| crystal | space group | case | theory | remark | isotropic ¹⁷O hyperfine coupling a [MHz] | axial ¹⁷O hyperfine coupling b (A∥ = a + 2b) [MHz] | quadrupole coupling eQVzz/h of ¹⁷O [MHz] | net spin on the atom (in its Voronoi cell) [electrons] |
|---|---|---|---|---|---|---|---|---|
| cubic Y2O3 | Ia-3 | Ni(Y) center, charge 0, spin 1/2, on the Y site with 6 O at a mean 2.28 Å, about Ci symmetry, nucleus: O with 1 Ni at 2.00 Å and 3 Y at 2.34 to 2.35 Å, 2.0 Å from the atom with the most spin, mean of 2 alike | PBEsol on HSE06 geometries | - | -6.06 | 0.91 | -5.87 | -0.007 |
| monoclinic ZrO2 | - | substitutional vanadium impurity at the Zr site, charge +2, spin 1/2, about C1 symmetry, nucleus: O with 1 V at 1.85 Å and 3 Zr at 2.32 to 2.89 Å, 2.42 Å from the atom with the most spin | DD-PBE0 on HSE06 geometries | a lower, rearranged state exists | -22.5 | -19.8 | 2.26 | 0.122 |